DFT results

formula & symmetry & theory & remark & result \\
\hline
cobalt hydroxybromide (Co$_{2}$(OH)$_{3}$Br) & C2/m & r²SCAN+U & - & m$_{e}$* along b 34 m_e \\
C$_{12}$H$_{8}$Cl$_{2}$N$_{2}$ & P2$_{1}$/c & r²SCAN+rVV10 & - & ΔH$_{f}$ 0.0 eV per atom \\
DyCo4B4 & P42/nmc & r²SCAN & 4f moments left out & logarithmic derivative of the magnetic moment with respect to volume 2.50; incompressibility K 236 GPa \\
CaAg$_{4}$Al$_{8}$Si & P4mm & r²SCAN & - & shortest Ag–Si distance 2.48 Å; shortest Ag–Al distance 2.58 Å; shortest Ca–Si distance 3.24 Å \\